Simulation summary

cubic Mo15Ru (Pm-3m, #221); SG4; mean atomic volume 15.2 Å3/atom
monoclinic La4PdO7 (C2/m, #12), -4.5% uniaxial strain along [100]; r²SCAN (remark: doubtful); electron effective mass m* 0.48 m₀
cubic Pt7Ni (Fm-3m, #225), -2% uniaxial strain along [111]; GGA-PBEsol; a-axis length 7.740 Å; ρ 20.41 g/cc; mean nearest-neighbour distance 2.711 Å; d_min(Pt–first shell) 2.711 Å; distance from Pt to its farthest first-shell neighbor 2.761 Å; average Poisson strain 0.733 %
trigonal VZrS2Se2 (P-3m1, #164); LDA (VWN) (remark: doubtful: the average over energy may be far from the value at the Fermi level itself, and can even change the other way); electronic density of states near the Fermi level (within about 0.2 eV) 0.381 states/eV per atom; spin polarisation near the Fermi level 32.38 %